monoclinic TiNb2N3 (C2/m) (-1.2% biaxial strain in the (001) plane) was studied in PET-OMat-S (machine-learned potential), where its E_strained − E_unstrained equals 3.398 meV atom⁻¹ and its average in-plane stress (tensile positive) equals -4.223 GPa.

orthorhombic In3GaN3As (Amm2) (+1.5% shear strain between [001] and [100]) was studied in revPBE+D3(BJ), where its E_strained − E_unstrained equals 0.614 meV atom⁻¹ and its τ_shear equals 0.756 GPa.

Within PET-OMat-S (machine-learned potential), rhombohedral ordered RuGe0.25Si0.75 (R3) (+4.5% biaxial strain in the (11-20) plane, other dimensions held) is found to have an E_strained − E_unstrained of 66.86 meV atom⁻¹ and an average in-plane stress (tensile positive) of 15.65 GPa.

rhombohedral ScBi2SbTe6 (R3m) (+2.4% biaxial strain in the (0001) plane, other dimensions held) was studied in PET-MAD-S 1.6+D3(BJ) (machine-learned potential), where its E_strained − E_unstrained equals 9.102 meV atom⁻¹ and its average in-plane stress (tensile positive) equals 1.754 GPa.

Zn2GeSiN4 (Pc) (-1.5% biaxial strain in the (010) plane) was studied in PET-MAD-S 1.6 (machine-learned potential), where its E_strained − E_unstrained equals 6.436 meV atom⁻¹ and its average in-plane stress (tensile positive) equals -6.386 GPa.

BiPd (Cmc21) (+0.5% uniaxial strain along [100]) was studied in SevenNet-0 (machine-learned potential), where its E_strained − E_unstrained equals 0.053 meV atom⁻¹ and its stress along the uniaxial loading direction (positive for tension) equals 0.155 GPa.

trigonal TiSn2SSe5 (P3m1) (+3% uniaxial strain along [11-20]) was studied in PBE+D3(BJ), where its E_strained − E_unstrained equals 5.315 meV atom⁻¹ and its stress along the uniaxial loading direction (positive for tension) equals 2.605 GPa.

trigonal ordered MoS0.5Se1.5 (P3m1) (+3.6% uniaxial strain along [0001]) was studied in PET-OMAD-S+D3(BJ) (machine-learned potential), where its E_strained − E_unstrained equals 5.388 meV atom⁻¹ and its stress along the uniaxial loading direction (positive for tension) equals 2.397 GPa.